[DFT (PBE)] Gd2CuZn (Fm-3m): largest atomic moment = 7.04 μB, magnetisation = 0.00 T, size of the spin polarisation at Fermi level = 0.0 %, lead of parallel spins over the best other order = -9 meV per magnetic atom
[r²SCAN+rVV10] TlFe5Te8 (P2) (remark: the magnetic order is undecided): largest atomic moment = 3.48 μB, magnetisation = 0.13 T, size of the spin polarisation at Fermi level = 44 %, lead of parallel spins over the best other order = -315.1 meV per magnetic atom
[r²SCAN+rVV10] Mn(SeO3)2 (P21/c, no. 14): largest atomic moment = 2.47 μB, magnetisation = 0.00 T, lead of parallel spins over the best other order = -1 meV per magnetic atom
[DFT (r2SCAN)] CsLi4CrTe4 (Imma, no. 74): largest atomic moment = 3.20 μB, magnetisation = 0.00 T, lead of parallel spins over the best other order = -3 meV per magnetic atom
[DFT (r2SCAN)] AgPt3O6 (Cmmm) (remark: the magnetic order is undecided): largest atomic moment = 0.24 μB, magnetisation = 0.06 T, size of the spin polarisation at Fermi level = 42 %, lead of parallel spins over the best other order = -0.9 meV per magnetic atom
[r²SCAN+U] Rb3Mn2F9 (C2, no. 5) (remark: the magnetic order is undecided): largest atomic moment = 3.23 μB, magnetisation = 0.43 T, lead of parallel spins over the best other order = 0.0 meV per magnetic atom
[DFT (r2SCAN)] ScNpF8 (P422, no. 89) (remark: the magnetic order is undecided): largest atomic moment = 1.80 μB, magnetisation = 0.20 T, lead of parallel spins over the best other order = 0.0 meV per magnetic atom
[r²SCAN+U] Ag2NiF6 (C2/m, no. 12) (remark: the magnetic order is undecided): largest atomic moment = 1.65 μB, magnetisation = 0.00 T, size of the spin polarisation at Fermi level = 100 %, lead of parallel spins over the best other order = 2 meV per magnetic atom